First-principles data

[PBEsol] In1 S1 Ti2 (R3m), (11-20) slab, 5.0 Å slab: work function φ = 3.82 eV